Simulation summary

Q: What does MACE-MPA-0+D3(BJ) (machine-learned potential) give for TiSiN2O [Cc] (remark: doubtful: it relaxed to a cell whose proportions differ from the given one's by over 8%; without LO-TO splitting)?
A: The top zone-centre optical mode is 929 cm^-1.

Task: estimate the PBEsol result for Ca3Pb [Pm-3m] (biaxial ε∥ = -2%, (110) plane).
Answer: ΔE vs. the undeformed cell 6.246 meV atom⁻¹ and mean in-plane normal stress in the tension-positive convention -1.587 GPa

Task: estimate the PBEsol result for ordered Mg0.6Zn0.4O [R-3m].
Answer: E_form -2.25 eV atom⁻¹

Q: What does PBE give for ordered In0.5Ga0.5AlO3 [R3] (biaxial ε∥ = -2.4%, (0001) plane) (remark: doubtful)?
A: The mh* (harmonic average over directions) is 2.703 m_0.

Q: What does SevenNet-l3i5 (machine-learned potential) give for ordered Mo3Al0.5In0.5 [Pm-3] (remark: without LO-TO splitting)?
A: The top zone-centre optical mode is 315 cm^-1.

Q: What does LDA give for Ga6P4SbAs [Pm]?
A: The electron effective mass is 0.07 m_0.

Task: estimate the PBE result for K8SeO3 [Pm-3m] (remark: doubtful).
Answer: mh* (harmonic average over directions) 4.375 m_0

Task: estimate the PBEsol result for ordered CdTe0.75Se0.25 [P-43m].
Answer: cell volume per atom 32.7 Å³ per atom

Task: estimate the WC result for Cs2MnS2 [Ibam] (under uniaxial strain of -0.75% in the [001] direction).
Answer: total magnetic moment per atom 1.00 μ_B/atom

Q: What does PBEsol give for TaMoCSi [R3m]?
A: The density of electronic states g(E) within roughly 0.2 eV on either side of the Fermi level is 0.784 states/eV per atom and the average Fermi velocity is 3.873 10⁵ m/s.

Q: What does PBE give for a two-dimensional structure of ordered W0.5Mo0.5O2?
A: The E_vac − E_CBM is 5.42 eV.

Q: What does PBE give for YSc3InN5 [Cmcm] (remark: doubtful: it includes the strain energy of another functional's geometry)?
A: The energy per atom referenced to the I4mm atomic arrangement is 3.917 meV atom⁻¹.

Q: What does PBE give for GeBiGaSe4 [I-4m2]?
A: The density of electronic states g(E) within roughly 0.2 eV on either side of the Fermi level is 0.278 states/eV per atom.

Q: What does PBE give for GeSiO4 [C2] (+1.5% biaxial strain in the (001) plane)?
A: The cell volume per atom is 16.6 Å³ per atom.

Q: What does PBEsol give for LaYSc2O6 [Cm] (+1.5% uniaxial strain along [100])?
A: The calculated minimum direct band gap is 3.491 eV.

Q: What does MS2 give for Na2Cd3Se4 [P-43m]?
A: The mh* (harmonic average over directions) is 0.379 m_0.